- CrO3Sc (No. 161), ferromagnetically ordered: HSEsol total magnetic moment per atom 0.60 Bohr magnetons per atom